Relaxed structures from a DFT study of an N vacancy near the interface of Al2O3 on Al0.25Ga0.75N(0001)

They can include metastable forms and reference structures, such as a clean host or a free molecule. Learned potentials proposed many of the starting structures, and made any amorphous part.

A periodic cell (Al71Ga56H4N74O79, net moment 1 μB), relaxed in HSE06:
284
Lattice="11.4785 0 0 -0.4415 11.47 0 -0.3357 -0.4538 23.5157" pbc="T T T"
N 3.469 0.869 -0.001
N 5.566 3.16 0.043
N 2.529 3.989 0.131
N 10.947 4.784 0.13
N 7.833 5.474 0.091
N 0.789 10.078 0.063
N 0.342 1.677 0.212
N 8.709 2.394 0.171
N 4.705 6.27 0.223
N 6.915 8.578 0.189
N 6.536 0.142 0.301
N 1.727 7.067 0.291
N 10.031 7.831 0.334
N 3.938 9.314 0.253
N 9.107 10.912 0.33
Al 5.161 1.426 0.691
Ga 2.172 2.168 0.724
Ga 7.322 3.701 0.712
Ga 10.461 2.999 0.77
Ga 4.322 4.44 0.787
Ga 1.219 5.24 0.82
Ga 9.563 5.987 0.819
Ga 6.534 6.752 0.789
Ga 2.554 10.608 0.752
Ga 10.947 11.33 0.811
Al 8.275 0.709 0.884
Al 3.48 7.559 0.853
Ga 0.346 8.34 0.857
Ga 8.659 9.084 0.903
Al 5.657 9.82 0.858
N 5.138 1.316 2.611
N 2.138 2.163 2.701
N 10.488 2.966 2.724
N 7.339 3.703 2.74
N 6.518 6.79 2.742
N 3.393 7.542 2.739
N 5.652 9.868 2.743
N 2.53 10.643 2.711
N 8.23 0.679 2.762
N 4.33 4.456 2.762
N 1.241 5.285 2.775
N 9.6 5.999 2.773
N 0.383 8.293 2.798
N 8.718 9.086 2.82
N 10.937 11.366 2.755
Al 6.492 0.16 3.318
Al 3.414 0.905 3.315
Ga 3.858 9.354 3.341
Ga 0.348 1.696 3.358
Ga 8.702 2.475 3.378
Ga 5.586 3.08 3.372
Ga 2.558 3.962 3.366
Ga 10.945 4.74 3.391
Ga 7.816 5.492 3.369
Ga 4.754 6.269 3.357
Al 1.677 7.034 3.38
Ga 10.058 7.798 3.386
Ga 6.947 8.57 3.409
Ga 0.793 10.104 3.398
Ga 9.152 10.888 3.394
N 6.519 0.179 5.22
N 3.368 0.885 5.231
N 0.295 1.743 5.316
N 8.714 2.526 5.339
N 2.625 3.979 5.32
N 7.837 5.592 5.315
N 4.807 6.345 5.309
N 1.668 7.037 5.279
N 10.039 7.855 5.337
N 3.833 9.393 5.293
N 0.816 10.131 5.344
N 9.164 10.862 5.347
N 10.948 4.713 5.351
N 6.99 8.582 5.359
Ga 5.165 1.485 5.76
Ga 8.269 0.705 5.923
Ga 2.097 2.203 5.939
Ga 4.448 4.52 5.923
Ga 9.628 6.043 5.928
Al 6.54 6.83 5.916
Ga 3.428 7.59 5.915
Ga 0.349 8.333 5.939
Al 8.735 9.104 5.931
Ga 5.623 9.879 5.907
Al 2.543 10.632 5.918
Ga 11.386 -0.068 5.96
Al 10.477 2.977 5.953
Ga 7.333 3.828 5.968
Ga 1.258 5.25 5.955
N 5.168 1.495 7.76
N 6.54 6.828 7.805
N 8.758 9.115 7.828
N 2.572 10.623 7.818
N -0.055 -0.038 7.919
N 8.286 0.723 7.88
N 2.059 2.242 7.916
N 10.501 2.918 7.862
N 7.455 3.727 7.915
N 4.273 4.517 7.859
N 1.257 5.237 7.93
N 9.628 6.03 7.869
N 3.437 7.637 7.869
N 0.356 8.329 7.888
N 5.584 9.896 7.854
Ga 5.635 3.256 8.439
Ga 4.766 6.322 8.423
Ga 6.965 8.643 8.437
Ga 6.491 0.224 8.462
Ga 3.412 0.946 8.473
Al 0.334 1.702 8.539
Al 8.757 2.461 8.467
Al 2.574 3.982 8.479
Ga 10.912 4.731 8.507
Ga 7.853 5.554 8.484
Ga 1.685 7.065 8.509
Ga 10.065 7.812 8.507
Al 3.859 9.394 8.463
Ga 0.814 10.111 8.532
Ga 9.196 10.902 8.498
N 4.775 6.294 10.341
N 6.454 0.225 10.431
N 8.782 2.478 10.351
N 5.607 3.281 10.375
N 2.655 3.991 10.391
N 7.816 5.555 10.428
N 6.942 8.717 10.372
N 3.857 9.427 10.359
N 9.217 10.898 10.447
N 3.377 0.907 10.453
N 0.309 1.693 10.492
N 10.879 4.71 10.479
N 1.698 7.039 10.483
N 10.067 7.775 10.455
N 0.855 10.058 10.498
Ga 7.41 3.729 10.915
Ga 1.238 5.21 10.892
Ga 8.274 0.697 11.047
Ga 5.126 1.526 11.019
Al 10.463 2.942 11.044
Al 4.388 4.573 10.984
Ga 6.509 6.885 10.961
Ga 3.499 7.613 10.971
Ga 8.752 9.122 11.001
Al 5.595 9.928 10.975
Ga 2.092 2.239 11.056
Ga 0.346 8.268 11.145
Al 2.559 10.619 11.096
Ga -0.055 -0.172 11.179
Ga 9.545 6.025 11.176
H 8.273 0.701 12.588
O 7.338 3.376 12.748
O 1.157 4.993 12.721
O 6.612 7.364 12.725
O 5.336 9.924 12.719
O 4.744 2.023 12.841
O 4.738 4.767 12.753
O 3.887 7.494 12.772
O 9.081 8.967 12.823
O 10.41 2.98 12.87
O 2.596 10.803 12.894
O 1.885 2.43 12.985
O 9.01 6.12 13.01
O 0.242 7.879 13.048
O -0.234 10.733 12.987
Al 5.696 3.385 13.626
Al 8.17 7.656 13.559
Al 8.758 2.855 13.749
Al 0.518 3.562 13.665
Al 5.333 8.309 13.689
Al 4.002 6.053 13.793
Al 0.839 6.374 13.786
Al 4.168 10.747 13.827
Al 10.587 9.201 13.943
Al 3.333 2.158 13.978
Al 1.146 11.156 14.186
O 8.701 1.28 14.614
O -0.363 5.362 14.601
O 2.418 6.172 14.644
O 5.555 0.405 14.815
O 4.161 3.517 14.846
Al 9.335 5.709 14.796
O 6.977 8.57 14.755
O 5.113 6.791 14.909
O 4.252 9.317 14.86
O 3.114 0.68 14.986
O 9.594 7.604 14.992
O 0.451 0.802 15.065
O 6.705 2.91 15.08
O 9.03 3.96 15.051
O 0.753 9.65 15.122
O 9.491 10.198 15.115
Al 10.177 0.451 15.255
Al 7.057 1.085 15.433
O 0.846 3.354 15.4
O 7.525 5.854 15.538
Al 8.023 9.544 15.839
Al 6.518 7.245 16.005
Al 7.508 4.138 16.183
Al -0.116 4.742 16.33
Al 4.526 0.749 16.353
Al 2.363 6.344 16.416
O 7.285 11.012 16.404
Al 4.034 9.027 16.547
Al 0.554 1.932 16.558
Al 4.356 3.851 16.588
O 2.52 8.097 16.722
O 10.315 1.288 16.776
O 9.751 5.69 16.823
Al 0.991 9.101 16.77
O 0.749 6.141 16.867
Al 9.645 7.469 16.911
O 6.162 1.33 17.034
O 7.991 8.177 16.982
O 3.821 2.256 17.137
O 5.934 4.406 17.232
O 5.313 7.945 17.221
O 3.272 5.106 17.285
O 10.808 8.77 17.303
O 3.956 10.655 17.297
O -0.2 3.412 17.556
O 8.496 3.7 17.668
Al 7.17 0.278 17.928
O 1.512 1.323 18
Al 9.615 2.382 17.954
O 1.563 9.795 18.36
O 8.492 1.098 18.649
Al 9.079 5.239 18.562
Al 3.259 2.227 18.813
O 9.722 7.11 18.867
Al 5.061 7.576 18.941
Al 10.275 9.204 18.976
Al 1.515 -0.094 19.098
Al 5.886 4.538 19.051
O 5.901 10.698 19.085
O 2.103 3.587 19.217
Al 2.923 5.215 19.246
O 8.679 10.011 19.228
Al 4.08 10.56 19.212
O -0.641 10.919 19.178
Al 0.274 3.363 19.34
O 4.645 5.912 19.298
O 3.736 8.722 19.264
O 1.679 6.556 19.361
O 3.392 0.516 19.472
O 10.555 2.059 19.484
O 4.782 3.188 19.534
O 10.639 4.838 19.501
Al 1.937 8.36 19.528
Al 9.842 0.389 19.572
O 7.524 5.105 19.582
Al -0.191 6.567 19.699
Al 7.101 9.595 19.729
O 6.481 8.005 19.814
O 0.111 8.423 19.959
O 1.572 -0.361 21.011
O 6.706 1.998 21.23
O 0.542 3.525 21.226
O 3.039 5.03 21.18
O 3.973 10.516 21.186
O 9.279 0.521 21.299
O 2.038 8.577 21.347
O 3.395 2.193 21.428
Al 5.214 2.847 21.418
O 5.782 4.67 21.434
Al 3.168 0.362 21.538
O 8.928 3.757 21.49
Al 7.578 5.027 21.523
O 10.804 6.277 21.464
O 7.224 9.661 21.5
O 8.003 6.823 21.616
O 4.811 7.541 21.607
O 10.009 9.182 21.627
Al 0.463 9.505 21.628
Al 10.585 4.455 21.727
Al 8.319 2.031 21.788
Al 2.235 3.547 21.759
Al 6.612 7.976 21.759
Al 4.458 5.797 21.87
Al 3.66 8.909 21.902
Al 9.614 7.446 22.023
Al 8.735 10.382 22.026
H -0.006 1.206 22.709
H 6.249 -0.345 22.794
H 1.36 6.633 22.788

A periodic cell (Al71Ga56H4N74O79, charge -1), relaxed in HSE06:
284
Lattice="11.4785 0 0 -0.4415 11.47 0 -0.3357 -0.4538 23.5157" pbc="T T T"
N 5.564 3.147 0.02
N 2.534 3.982 0.135
N 10.951 4.776 0.144
N 7.833 5.461 0.091
N 0.784 10.069 0.06
N 0.339 1.673 0.218
N 8.707 2.389 0.173
N 4.707 6.257 0.227
N 6.918 8.567 0.184
N 3.939 9.303 0.249
N 6.547 0.124 0.271
N 1.728 7.058 0.296
N 10.031 7.823 0.335
N 9.108 10.905 0.33
Al 5.16 1.399 0.666
Ga 2.173 2.162 0.731
Ga 7.312 3.689 0.738
Ga 10.455 2.991 0.789
Ga 4.332 4.421 0.81
Ga 1.227 5.229 0.841
Ga 9.561 5.979 0.832
Ga 6.536 6.742 0.799
Ga 2.553 10.599 0.75
Ga 10.948 11.325 0.819
Al 8.273 0.702 0.886
Al 3.483 7.547 0.861
Ga 0.347 8.331 0.863
Ga 8.658 9.077 0.909
Al 5.659 9.81 0.855
N 5.12 1.244 2.541
N 2.136 2.159 2.701
N 10.478 2.961 2.738
N 7.316 3.689 2.746
N 6.523 6.78 2.743
N 3.395 7.529 2.74
N 5.655 9.844 2.735
N 2.518 10.621 2.702
N 8.227 0.675 2.759
N 4.35 4.431 2.771
N 1.25 5.273 2.79
N 9.601 5.991 2.779
N 0.382 8.282 2.801
N 8.72 9.082 2.822
N 10.936 11.363 2.758
Al 6.484 0.142 3.305
Al 3.412 0.886 3.301
Ga 3.858 9.344 3.343
Ga 0.348 1.697 3.367
Ga 8.678 2.479 3.403
Ga 5.562 2.982 3.45
Ga 2.587 3.953 3.395
Ga 10.949 4.735 3.405
Ga 7.811 5.473 3.386
Ga 4.759 6.25 3.373
Al 1.681 7.026 3.39
Ga 10.056 7.791 3.396
Ga 6.949 8.558 3.417
Ga 0.788 10.096 3.404
Ga 9.147 10.89 3.401
N 6.527 0.148 5.205
N 3.339 0.867 5.215
N 0.29 1.759 5.323
N 2.685 3.988 5.344
N 7.867 5.633 5.32
N 4.811 6.397 5.313
N 1.67 7.04 5.287
N 10.048 7.869 5.343
N 3.829 9.402 5.291
N 0.81 10.131 5.348
N 8.673 2.561 5.36
N 10.964 4.72 5.363
N 7 8.593 5.364
N 9.165 10.879 5.352
Ga 5.173 1.531 5.626
Ga 8.252 0.727 5.914
Ga 2.114 2.216 5.931
Ga 9.64 6.053 5.932
Al 6.551 6.847 5.919
Ga 3.431 7.602 5.917
Ga 0.354 8.336 5.943
Al 8.74 9.118 5.932
Ga 5.623 9.882 5.904
Al 2.541 10.638 5.914
Ga 11.387 -0.055 5.958
Al 10.454 2.99 5.955
Ga 7.213 3.907 6.003
Ga 4.596 4.541 5.97
Ga 1.292 5.241 5.959
N 5.173 1.523 7.709
N 6.544 6.844 7.816
N 8.761 9.128 7.833
N 2.573 10.635 7.818
N -0.054 -0.027 7.92
N 8.287 0.736 7.88
N 2.061 2.255 7.917
N 10.503 2.928 7.869
N 4.263 4.548 7.908
N 1.256 5.248 7.94
N 9.635 6.046 7.878
N 3.436 7.653 7.877
N 0.36 8.34 7.896
N 5.583 9.907 7.855
N 7.473 3.748 7.962
Ga 6.48 0.25 8.432
Ga 3.43 0.967 8.442
Ga 5.638 3.273 8.428
Ga 4.766 6.34 8.434
Ga 6.965 8.659 8.436
Al 0.34 1.714 8.531
Al 8.757 2.475 8.467
Al 2.576 3.996 8.482
Ga 10.914 4.741 8.504
Ga 7.859 5.568 8.492
Ga 1.688 7.073 8.51
Ga 10.069 7.825 8.508
Al 3.859 9.408 8.46
Ga 0.818 10.125 8.528
Ga 9.193 10.919 8.492
N 6.45 0.236 10.415
N 3.383 0.917 10.44
N 8.786 2.481 10.36
N 5.607 3.289 10.381
N 2.651 4 10.402
N 7.819 5.572 10.441
N 4.777 6.313 10.356
N 6.944 8.731 10.376
N 3.856 9.438 10.361
N 9.219 10.909 10.446
N 0.312 1.702 10.492
N 10.877 4.719 10.483
N 1.699 7.048 10.492
N 10.069 7.787 10.46
N 0.857 10.069 10.499
Ga 7.411 3.738 10.903
Ga 1.236 5.217 10.894
Ga 8.268 0.704 11.04
Ga 5.129 1.536 11.008
Ga 2.098 2.245 11.044
Al 10.465 2.949 11.041
Al 4.388 4.584 10.976
Ga 6.511 6.9 10.963
Ga 3.499 7.626 10.973
Ga 8.753 9.134 10.998
Al 5.595 9.943 10.967
Ga 0.348 8.28 11.142
Al 2.562 10.634 11.086
Ga -0.054 -0.161 11.172
Ga 9.547 6.035 11.176
H 8.249 0.692 12.583
O 7.341 3.387 12.748
O 1.146 4.992 12.728
O 6.61 7.375 12.73
O 5.337 9.934 12.716
O 4.751 2.021 12.843
O 4.732 4.771 12.757
O 3.882 7.507 12.778
O 9.08 8.978 12.825
O 10.413 2.981 12.872
O 2.597 10.816 12.89
O 1.891 2.425 12.985
O 9.009 6.132 13.016
O -0.234 10.74 12.985
O 0.24 7.887 13.053
Al 5.697 3.39 13.619
Al 8.169 7.668 13.558
Al 8.758 2.865 13.745
Al 0.529 3.546 13.656
Al 5.331 8.319 13.686
Al 4 6.062 13.79
Al 0.834 6.377 13.785
Al 4.168 10.756 13.823
Al 10.587 9.212 13.937
Al 3.341 2.157 13.975
Al 1.147 11.164 14.181
O 8.701 1.288 14.612
O -0.37 5.389 14.615
O 2.414 6.175 14.643
O 5.555 0.407 14.818
Al 9.33 5.72 14.797
O 6.974 8.578 14.758
O 4.163 3.513 14.851
O 5.11 6.798 14.91
O 4.251 9.325 14.858
O 3.114 0.683 14.989
O 9.028 3.968 15.05
O 9.581 7.615 14.999
O 0.45 0.812 15.057
O 6.704 2.914 15.081
O 0.754 9.661 15.123
O 9.493 10.206 15.114
Al 10.177 0.458 15.248
Al 7.057 1.09 15.432
O 0.837 3.361 15.395
O 7.52 5.857 15.547
Al 8.027 9.547 15.839
Al 6.514 7.251 16.004
Al 7.505 4.14 16.185
Al -0.121 4.746 16.329
Al 4.524 0.751 16.356
Al 2.361 6.342 16.415
O 7.287 11.016 16.401
Al 4.031 9.028 16.544
Al 0.553 1.935 16.555
Al 4.358 3.848 16.592
O 2.517 8.097 16.716
O 10.313 1.289 16.77
O 9.745 5.695 16.83
Al 0.988 9.104 16.768
O 0.751 6.134 16.882
Al 9.638 7.473 16.915
O 6.163 1.33 17.036
O 7.986 8.185 16.987
O 3.822 2.255 17.146
O 5.936 4.401 17.239
O 5.309 7.948 17.22
O 3.275 5.107 17.281
O 10.807 8.77 17.301
O 3.955 10.655 17.296
O -0.202 3.41 17.552
O 8.498 3.697 17.665
Al 7.172 0.276 17.927
O 1.504 1.314 17.989
Al 9.618 2.38 17.953
O 1.562 9.793 18.357
O 8.494 1.097 18.646
Al 9.078 5.237 18.564
Al 3.273 2.231 18.83
O 9.72 7.121 18.872
Al 5.058 7.572 18.94
Al 10.269 9.194 18.98
Al 1.51 -0.096 19.09
Al 5.888 4.535 19.063
O 5.901 10.695 19.083
O 2.102 3.587 19.208
Al 2.924 5.212 19.249
O 8.674 10.01 19.222
Al 4.078 10.556 19.212
O -0.645 10.913 19.172
Al 0.274 3.367 19.34
O 4.645 5.908 19.292
O 3.733 8.718 19.256
O 1.682 6.554 19.365
O 3.389 0.512 19.466
O 10.558 2.057 19.483
O 4.785 3.185 19.538
O 10.643 4.843 19.485
Al 1.937 8.358 19.528
Al 9.841 0.386 19.573
O 7.53 5.101 19.583
Al -0.19 6.565 19.7
Al 7.1 9.589 19.727
O 6.481 8 19.81
O 0.114 8.419 19.956
O 1.566 -0.369 21
O 6.716 2.005 21.215
O 0.545 3.531 21.223
O 3.042 5.024 21.179
O 3.968 10.509 21.177
O 9.279 0.515 21.298
O 2.039 8.574 21.344
O 3.387 2.188 21.412
Al 5.22 2.842 21.439
O 5.785 4.67 21.426
Al 3.158 0.356 21.533
O 8.938 3.754 21.493
Al 7.582 5.019 21.536
O 10.803 6.269 21.463
O 7.225 9.653 21.496
O 8.005 6.816 21.613
O 4.809 7.533 21.602
O 10.005 9.173 21.618
Al 0.462 9.499 21.63
Al 8.321 2.03 21.797
Al 2.237 3.545 21.77
Al 10.591 4.45 21.753
Al 6.613 7.968 21.762
Al 4.459 5.79 21.88
Al 3.659 8.903 21.904
Al 9.613 7.438 22.027
Al 8.735 10.376 22.029
H -0.014 1.204 22.715
H 6.282 -0.378 22.768
H 1.359 6.617 22.793
N 3.12 0.403 23.491

A periodic cell (Al71Ga56H4N74O79, charge -2, net moment 1 μB), relaxed in HSE06:
284
Lattice="11.4785 0 0 -0.4415 11.47 0 -0.3357 -0.4538 23.5157" pbc="T T T"
N 8.726 2.385 0.146
N 2.544 3.986 0.132
N 10.961 4.781 0.139
N 7.846 5.486 0.058
N 0.793 10.076 0.059
N 0.349 1.674 0.213
N 4.714 6.262 0.223
N 6.921 8.579 0.184
N 6.554 0.133 0.266
N 1.738 7.064 0.295
N 10.04 7.834 0.329
N 3.947 9.309 0.254
N 9.115 10.91 0.329
Al 5.169 1.411 0.673
Ga 2.181 2.166 0.736
Ga 7.342 3.703 0.704
Ga 10.465 2.993 0.787
Ga 4.346 4.422 0.819
Ga 1.237 5.234 0.843
Ga 9.57 5.987 0.829
Ga 6.542 6.75 0.8
Ga 2.563 10.608 0.759
Ga 10.954 11.331 0.825
Al 8.277 0.711 0.887
Al 3.493 7.55 0.872
Ga 0.357 8.337 0.868
Ga 8.664 9.084 0.914
Al 5.665 9.826 0.869
N 5.123 1.26 2.536
N 2.142 2.161 2.696
N 10.498 2.964 2.729
N 7.387 3.721 2.662
N 6.524 6.788 2.74
N 3.403 7.531 2.747
N 5.659 9.862 2.746
N 2.524 10.628 2.704
N 8.227 0.682 2.757
N 4.362 4.43 2.769
N 1.256 5.281 2.784
N 9.616 6.006 2.769
N 0.389 8.29 2.801
N 8.72 9.086 2.825
N 10.937 11.365 2.762
Al 6.473 0.176 3.329
Al 3.427 0.9 3.309
Ga 0.358 1.7 3.373
Ga 8.688 2.49 3.396
Ga 2.596 3.954 3.398
Ga 10.954 4.739 3.402
Ga 7.823 5.481 3.376
Ga 4.765 6.237 3.392
Al 1.687 7.03 3.394
Ga 10.062 7.799 3.4
Ga 6.945 8.565 3.425
Ga 3.863 9.349 3.353
Ga 0.795 10.104 3.411
Ga 9.143 10.897 3.407
Ga 5.649 3.016 3.484
N 6.492 0.189 5.229
N 3.306 0.846 5.211
N 0.288 1.75 5.326
N 8.717 2.541 5.347
N 2.612 3.991 5.337
N 7.872 5.652 5.307
N 4.798 6.341 5.329
N 1.663 7.042 5.291
N 10.045 7.873 5.346
N 3.824 9.39 5.301
N 10.946 4.723 5.359
N 6.981 8.592 5.372
N 0.8 10.125 5.353
N 9.152 10.872 5.356
Ga 5.105 1.633 5.67
Ga 8.235 0.735 5.911
Ga 2.111 2.21 5.931
Ga 7.193 3.882 5.918
Ga 9.629 6.054 5.929
Al 6.532 6.826 5.916
Ga 3.438 7.576 5.917
Ga 0.349 8.335 5.946
Al 8.726 9.112 5.932
Ga 5.613 9.906 5.908
Al 2.533 10.63 5.918
Ga 11.377 -0.058 5.957
Al 10.461 2.984 5.951
Ga 4.563 4.411 5.991
Ga 1.267 5.243 5.956
N 5.165 1.489 7.785
N 6.535 6.835 7.817
N 8.754 9.121 7.836
N 2.563 10.625 7.826
N -0.06 -0.034 7.924
N 8.282 0.728 7.885
N 2.055 2.247 7.929
N 10.501 2.923 7.871
N 7.465 3.735 7.938
N 1.244 5.244 7.946
N 9.627 6.041 7.879
N 3.428 7.649 7.883
N 0.352 8.333 7.903
N 5.579 9.897 7.866
N 4.244 4.55 7.951
Ga 5.631 3.264 8.413
Ga 4.757 6.331 8.431
Ga 6.957 8.645 8.431
Ga 6.479 0.237 8.452
Ga 3.423 0.956 8.459
Al 0.334 1.708 8.529
Al 8.746 2.473 8.455
Al 2.564 3.989 8.491
Ga 10.904 4.736 8.501
Ga 7.846 5.547 8.472
Ga 1.683 7.065 8.509
Ga 10.059 7.817 8.505
Al 3.853 9.402 8.462
Ga 0.812 10.118 8.527
Ga 9.185 10.914 8.487
N 6.458 0.224 10.444
N 8.783 2.477 10.356
N 5.605 3.285 10.386
N 2.638 3.992 10.416
N 7.813 5.564 10.434
N 4.774 6.313 10.363
N 6.941 8.722 10.378
N 3.852 9.433 10.369
N 9.216 10.901 10.446
N 3.374 0.908 10.462
N 0.305 1.695 10.497
N 10.87 4.714 10.487
N 1.693 7.041 10.499
N 10.063 7.781 10.462
N 0.852 10.062 10.505
Ga 7.405 3.731 10.894
Ga 1.227 5.211 10.895
Ga 8.273 0.702 11.043
Ga 5.128 1.531 11.001
Ga 2.091 2.236 11.046
Al 10.458 2.944 11.036
Al 4.383 4.578 10.965
Ga 6.508 6.892 10.958
Ga 3.495 7.62 10.973
Ga 8.748 9.129 10.992
Al 5.594 9.934 10.972
Ga 0.342 8.274 11.138
Al 2.557 10.627 11.094
Ga -0.059 -0.166 11.168
Ga 9.538 6.028 11.167
H 8.291 0.71 12.587
O 7.341 3.387 12.748
O 1.135 4.984 12.733
O 6.604 7.365 12.731
O 5.335 9.921 12.723
O 4.751 2.016 12.849
O 4.724 4.765 12.756
O 3.873 7.502 12.785
O 9.073 8.978 12.824
O 10.412 2.975 12.873
O 2.594 10.807 12.904
O 1.888 2.415 12.993
O 9.006 6.132 13.016
O -0.239 10.738 12.988
O 0.235 7.886 13.057
Al 5.696 3.389 13.612
Al 8.163 7.665 13.553
Al 8.758 2.862 13.739
Al 0.531 3.53 13.65
Al 5.325 8.307 13.686
Al 3.994 6.053 13.79
Al 0.827 6.374 13.783
Al 4.17 10.746 13.824
Al 10.581 9.211 13.931
Al 3.343 2.154 13.977
Al 1.145 11.164 14.181
O 8.695 1.291 14.619
O -0.377 5.404 14.627
O 2.407 6.171 14.646
O 5.55 0.401 14.822
Al 9.324 5.721 14.795
O 6.968 8.573 14.758
O 4.158 3.514 14.855
O 5.105 6.788 14.912
O 4.249 9.318 14.863
O 3.107 0.69 15
O 9.024 3.967 15.047
O 9.572 7.618 15
O 0.443 0.814 15.052
O 6.695 2.914 15.083
O 0.755 9.666 15.127
O 9.489 10.205 15.113
Al 10.172 0.457 15.246
Al 7.05 1.091 15.432
O 0.828 3.362 15.392
O 7.517 5.854 15.548
Al 8.023 9.542 15.836
Al 6.509 7.247 16.003
Al 7.503 4.138 16.185
Al -0.125 4.746 16.328
Al 4.517 0.751 16.359
Al 2.357 6.338 16.417
O 7.282 11.011 16.398
Al 4.028 9.025 16.549
Al 0.551 1.932 16.552
Al 4.361 3.848 16.595
O 2.512 8.094 16.716
O 10.311 1.285 16.77
O 9.741 5.698 16.831
Al 0.989 9.108 16.769
O 0.753 6.122 16.899
Al 9.635 7.476 16.914
O 6.161 1.328 17.036
O 7.982 8.183 16.987
O 3.825 2.257 17.156
O 5.938 4.4 17.245
O 5.308 7.946 17.219
O 3.279 5.109 17.28
O 10.808 8.77 17.299
O 3.956 10.653 17.296
O -0.205 3.406 17.547
O 8.5 3.697 17.663
Al 7.174 0.275 17.925
O 1.495 1.307 17.979
Al 9.621 2.381 17.95
O 1.566 9.795 18.356
O 8.496 1.097 18.641
Al 9.082 5.24 18.561
Al 3.296 2.24 18.848
O 9.724 7.129 18.87
Al 5.061 7.576 18.941
Al 10.272 9.19 18.982
Al 1.514 -0.093 19.086
Al 5.895 4.542 19.073
O 5.903 10.697 19.082
O 2.107 3.588 19.198
Al 2.929 5.214 19.249
O 3.735 8.721 19.248
O 8.676 10.011 19.204
Al 4.08 10.558 19.213
O -0.641 10.909 19.17
Al 0.278 3.369 19.335
O 4.648 5.913 19.287
O 1.69 6.557 19.367
O 3.394 0.514 19.457
O 10.561 2.058 19.479
O 4.793 3.19 19.539
O 10.651 4.849 19.47
Al 1.942 8.361 19.53
Al 9.846 0.383 19.563
O 7.538 5.113 19.576
Al -0.184 6.566 19.694
Al 7.106 9.593 19.726
O 6.482 8.007 19.807
O 0.121 8.418 19.953
O 1.571 -0.364 20.995
O 6.73 2.016 21.195
O 0.552 3.54 21.215
O 3.052 5.025 21.174
O 3.97 10.511 21.172
O 9.286 0.513 21.284
O 2.046 8.581 21.344
O 3.387 2.191 21.395
Al 5.233 2.847 21.45
O 5.794 4.681 21.407
Al 3.162 0.36 21.538
O 8.948 3.763 21.477
Al 7.594 5.037 21.535
O 10.806 6.273 21.456
O 7.233 9.661 21.491
O 8.015 6.838 21.597
O 4.813 7.54 21.597
O 10.013 9.183 21.608
Al 0.469 9.508 21.635
Al 8.335 2.034 21.781
Al 2.243 3.548 21.774
Al 10.599 4.455 21.757
Al 6.618 7.979 21.767
Al 4.466 5.794 21.882
Al 3.665 8.908 21.914
Al 9.622 7.448 22.024
Al 8.742 10.383 22.032
H -0.003 1.2 22.71
H 6.289 -0.371 22.763
H 1.372 6.627 22.793
N 3.13 0.41 23.486
N 5.241 2.702 23.513
